{"compound": "Na3Ni3IO8", "space_group": "R-3m", "method": "r²SCAN+U", "calculated E_g [eV]": 1.37}
{"compound": "Sr2BiPdO6", "space_group": "P21/c", "method": "r2SCAN", "calculated E_g [eV]": 0.00}
{"compound": "AgAuTa2S4", "space_group": "P-3m1", "method": "r2SCAN", "calculated E_g [eV]": 0.00}
{"compound": "SrLa2Ag2", "space_group": "Cmcm", "method": "r2SCAN", "calculated E_g [eV]": 0.00}
{"compound": "Ta6Mo5Ir", "space_group": "Immm", "method": "r2SCAN", "calculated E_g [eV]": 0.00}
{"compound": "Cs2PaNpS4", "space_group": "P2/m", "method": "HSE06", "calculated E_g [eV]": 0.00}
{"compound": "Ru2Ge3", "space_group": "Pbcn", "method": "HSE06", "calculated E_g [eV]": 0.87, "measured": "band gap = 0.52 eV (orthorhombic, resistivity vs temperature)"}
{"compound": "Sr2HgNpO6", "space_group": "C2/m", "method": "HSE06", "calculated E_g [eV]": 2.75}